First-principles data

Formula & Space group & System & Theory & Remark & Result \\
\hline
indium gallium oxide (amorphous, 1 In per 2 Ga) & - & O atom (bonded to 1 In and 2 Ga at 1.85 to 2.13 Å) (the 2nd highest in coupling of 3 such), melt-quench model no. 8, without defects & LAK on r²SCAN geometries & such values missed their lab check; a learned potential made the glass & ¹⁷O quadrupole coupling constant (C_Q) 5.56 MHz \\
α-alumina & R$\bar{3}$c, No. 167 & Cu–N complex (Cu$_{\mathrm{i}}$–N$_{\mathrm{O}}$), charge -1, spin 1/2, about C1 symmetry, nucleus: N with 4 Al at 1.86 to 2.01 Å and 1 Cu at 1.93 Å, part of the defect, 3.79 Å from the atom with the most spin & PBEsol on HSE06 geometries & this charge is never the stable one & a$_{iso}$(¹⁴N) 7.74 MHz; axial part b of the ¹⁴N hyperfine interaction (A∥ = a$_{iso}$ + 2b) 0.64 MHz; ¹⁴N nuclear quadrupole coupling constant -0.57 MHz; Voronoi spin population of the atom 0.011 electrons \\
the reaction WO2Cl2* → WOCl2* + O* on Si-terminated tetragonal WSi2(112) precovered with 5.6 I per nm² & - & 1.24 nm² cell & rev-vdW-DF2 & this method missed its lab check on clean surfaces' barriers; the surface itself rearranges; counts from the reactant's rearranged layer; the top may be too high, as its layer is in a higher form than the reactant's; may include a further rebuilding of the surface & TS energy vs. gas-phase reactant -0.52 eV; change in transition-state energy from the clean surface, with both energies relative to the gas 1.33 eV \\
hydroxylated α-cristobalite SiO$_2$(101) (single silanols, 4.9 OH/nm²) & - & N atom (in C6H18MoN3; bonded to 2 C and Mo; accepting an H bond from O; one of 3 alike) of the adsorbed product of the step O-H* + Mo(NMe2)4 → O-Mo(NMe2)3* + HNMe2, surface concentration Γ = 0.61 nm⁻² & HSE06 ΔSCF on r²SCAN+rVV10 geometries & its lab check passed, but had no case like this; the product may have lower forms & N 1s binding energy (referenced to the vacuum level of the adsorbate-free surface, calibrated to one measured line) 403.87 eV \\
SnF4(001) & - & reaction SnI2* + F* + SiI4(g) → SnI3* + SiFI3(g) at a top Sn atom (originally bonded to 6 F), 1.65 nm² cell & HSE06-D3(BJ)//r²SCAN+rVV10 & not checked against measurements; a state may be metastable & reaction energy for uptake of the ligand -0.47 eV \\
amorphous In-Ga oxide (In:Ga = 3:1) & - & O atom (bonded to 2 In and 1 Ga at 1.82 to 2.25 Å), defect-free, quenched sample 7 & LAK on r²SCAN geometries & such values missed their lab check; a learned potential made the glass & ¹⁷O quadrupole coupling constant (C_Q) 4.76 MHz \\
non-crystalline In–Ga–Zn oxide with [In]:[Ga]:[Zn] = 4:1:1 & - & O atom (bonded to 3 In and 1 Zn; 2.83 Å from the defect) at interstitial H (charge -1; as a hydroxyl; nearest metals Zn at 2.5 Å, In at 2.5 Å, In at 2.7 Å, In at 2.8 Å and In at 3.0 Å) & DFT-r2SCAN & such values missed their lab check; a learned potential made the glass; metals trap two of the electrons, and in HSE06 such forms are almost never as stable as charge +1; includes a lasting rearrangement of the glass; the sign means little, as η is near 1 & ¹⁷O quadrupole coupling constant (C_Q) 2.26 MHz; quadrupolar asymmetry parameter η$_Q$ 0.93 \\
SiO$_2$/strained-Si$_{0.5}$Ge$_{0.5}$(001) (in-plane lattice constant of Si) & - & Si atom (bonded to 3 O at 1.61 to 1.64 Å and 1 Si at 2.41 Å; 1.2 Å from the defect's centre; 3.3 Å into the amorphous SiO2 from the interface) at an O vacancy (charge 0; 2.7 Å into the amorphous SiO2 from the interface) in a stack & PBEsol ΔSCF on HSE06 geometries & atoms' shifts narrowly missed their lab check; one small model of the interface; the alloy is an ordered stand-in; the frozen core made Si's shifts 12% too large in test molecules; includes this model's interface dipole & Si 2p core-level shift (CLS) from the mean binding energy inside the Si$_{0.5}$Ge$_{0.5}$ in the absence of the defect 2.88 eV; initial-state component of the Si 2p binding-energy shift, referenced to the average peak position inside the pristine Si$_{0.5}$Ge$_{0.5}$ 1.10 eV; screening part of ΔBE(Si 2p) vs. avg. BE inside defect-free Si$_{0.5}$Ge$_{0.5}$ 1.78 eV \\
B-niobium pentoxide & C2/c, No. 15 & Fe interstitial (Fe$_{\mathrm{i}}$) & DD-RSH-CAM & a lower state may be missing; less sure for a partly filled d or f shell; this method missed its lab check & (3+/2+) thermodynamic transition level above the valence band edge 3.64 eV; (3+/2+) thermodynamic transition level below the conduction band edge 1.17 eV \\
gas-phase abstraction Rh(EtCp)(chd) + CH3 → Rh(cyclo[C(CH2CH2)CHCHCHCH])(chd) + CH4 & - & chd: 1,3-cyclohexadiene & r²SCAN-D4//ωB97X-D3(BJ) & the same calculation in ωB97M-V missed its lab check on activation energies & activation enthalpy at 298 K relative to the separated reactants on the doublet surface 40.2 kJ mol⁻¹ \\
non-crystalline In–Ga–Zn oxide with [In]:[Ga]:[Zn] = 2:1:1 & - & O atom (bonded to 2 In and 1 Zn; 2.60 Å from the defect) at an O vacancy holding one H (charge -1; as H on metal; the missing O was bonded to 2 In and 1 Ga; nearest metals In at 2.0 Å, In at 2.1 Å, Ga at 2.1 Å, Zn at 2.7 Å and Zn at 3.2 Å) & DFT-r2SCAN & not checked against measurements; a learned potential made the glass; it may ionize in a larger cell; metals trap two of the electrons, and in HSE06 such forms are almost never as stable as charge +1; without the cell's charged background, about 0.2 eV higher per unit of positive charge; with the core hole its sign may differ & initial-state chemical shift of the O 1s binding energy from its mean in the defect-free film -0.25 eV; defect-induced initial-state shift in the O 1s binding energy of the same atom -0.09 eV \\
gallium zinc oxide (amorphous, 1 Ga per 2 Zn) & - & O vacancy holding one H (charge 0; as H on metal; the missing O was bonded to 1 Ga and 3 Zn; nearest metals Ga at 2.0 Å, Zn at 2.0 Å, Zn at 2.5 Å, Zn at 2.5 Å and Zn at 2.8 Å) & DFT-HSE06 & not checked against measurements; a learned potential made the glass & E(q) − [E(q+1) + E(q−1)]/2 (positive means charge state q is never stable) 1.29 eV \\
O_3≡Si• defect near the SiO$_2$/Si(001) interface (model 3) & - & 3.6 Å into the amorphous SiO2 from interface 2, total charge 0, reaction: Si• + H2O → Si-OH + H & HISS & one path at one site in one model; the bonds that change differ from those named; the products have a lower arrangement; not checked against measurements & energy change from the isolated neutral dangling bond and gaseous H$_2$O to the final state -0.70 eV \\
cubic Y2O3 & Ia-3 & Al on Y's site next to N on O's site, charge -1, on the Y site with 6 O at 2.25 to 2.33 Å, atom: Al with 3 O at 1.87 to 1.94 Å and 1 N at 1.91 Å, part of the defect & r²SCAN ΔSCF & such values missed their lab check, which had only other elements & Al 2p BE shift referenced to the aluminum-on-yttrium defect with charge 0 -0.88 eV; initial-state term of ΔE$_B$(Al 2p) (reference: Al on the Y site, defect charge 0) -0.68 eV; core-hole screening contribution to the Al 2p binding-energy shift with respect to substitutional Al_Y with charge 0 -0.20 eV \\
3C polytype of SiC (F-43m) in which vanadium substitutes for 1.56% of the silicon atoms (7.6×10²⁰ dopants per cm³) & - & non-SOC calculation, ordered array of charge-neutral dopants, undoped r2SCAN cell parameters, dopant point group -42m & TASK on r²SCAN geometries & not checked against measurements; another form is close in energy, and other methods may prefer it & calculated average energy of the second-lowest majority-spin V d gap state above the VB edge 2.01 eV; calculated bottom of the second-lowest majority-spin V d level in the gap (above the valence band edge) 1.94 eV; calculated top of the second-lowest majority-spin V d level in the gap (above the valence band edge) 2.04 eV; percentage occupation of the second-lowest majority-spin V d-derived level in the band gap 0.0 %; share on V of the second-lowest majority-spin V d level in the gap 85 % \\
clean InN(0001)-2×2 with In adatoms & - & reaction B(C2H5)3(g) → B(C2H5)2* + C2H5* (dissociative adsorption; B(C2H5)2 goes to the In adatom and C2H5 to the In rest atom) at an adatom and the nearest rest atom (bare In and bare In), 1.30 nm² cell & r²SCAN+rVV10 & - & transition-state interatomic distance of the B–In bond made in the reaction 2.48 Å; transition-state interatomic distance of the C–In bond made in the reaction 2.33 Å; TS bond length of the B–C bond that is cleaved 2.02 Å; lower limit of the transition-state imaginary frequency 403 cm^-1 \\